DFT results

We ran r2SCAN with HSE06 band edges on Ag on Nb's site in ferroelectric LiNbO3 in R3c (remark: a further charge may be stable) and found that its lowest stable defect charge state is -4 e.

We ran DD-RSH-CAM on Ir incorporated on the Al sublattice in ordered Ga₀.₅Al₀.₅Sb in P-4m2 (alloy with ordered site occupancies) (remark: a charge may not be stable) and found that its lowest stable defect charge state is -2 e.

We ran DD-RSH-CAM on an interstitial K atom in zincblende boron monophosphide in F-43m (remark: a lower state may be missing; a charge may not be stable; the carriers may be the host's own; a further charge may be stable; this method missed its lab check) and found that its lowest stable defect charge state is 0.00 e.

We ran HSE on Ca incorporated on the Ga sublattice in corundum-type gallium sesquioxide (remark: not checked against measurements) and found that its lowest stable defect charge state is -1 e.

When Ag incorporated on the Hf sublattice in CdI2-type hafnium(IV) sulfide is calculated with DD-RSH-CAM (remark: a lower state may be missing), the lowest stable defect charge state is -3 e.

When Ta incorporated on the La sublattice in cubic lanthanum sesquioxide (Wyckoff position 24d, coordinated by 6 O at an average distance of 2.45 Å) is calculated with r2SCAN with HSE06 band edges (remark: a further charge may be stable), the lowest stable defect charge state is 1 e.

When Au incorporated on the B sublattice in cubic boron monoarsenide in F-43m is calculated with DD-RSH-CAM (remark: a charge may not be stable), the lowest stable defect charge state is -2 e.

We ran HSE on Ir on Al's site in InAl3As4 in P-43m (an ordered alloy) and found that its lowest stable defect charge state is -2 e.

When Rh incorporated on the Zn sublattice in ordered Mg₀.₅Zn₀.₅Se in P-4m2 (alloy with ordered site occupancies) is calculated with DD-RSH-CAM, the lowest stable defect charge state is -1 e.

We ran HSE on Co on Sc's site in cubic Sc2O3 in Ia-3 (on the 8a site with 6 O neighbours at a mean 2.12 Å) (remark: a charge may not be stable; a further charge may be stable; this method missed its lab check) and found that its lowest stable defect charge state is -2 e.

We ran r2SCAN with HSE06 band edges on Ir incorporated on the Ta sublattice in anosovite-type tritantalum pentanitride (8f position, CN = 6 (N), average neighbour distance 2.09 Å) (remark: a further charge may be stable) and found that its lowest stable defect charge state is -2 e.

We ran HSE on Sn incorporated on the S sublattice in ordered GeSe₀.₇₅S₀.₂₅ in P-1 (alloy with ordered site occupancies) (remark: a further charge may be stable; a lower state may be missing) and found that its lowest stable defect charge state is -2 e.

When Ba incorporated on the Al sublattice in ordered AlSb₀.₅As₀.₅ in P-4m2 (alloy with ordered site occupancies) is calculated with HSE (remark: not checked against measurements), the lowest stable defect charge state is -1 e.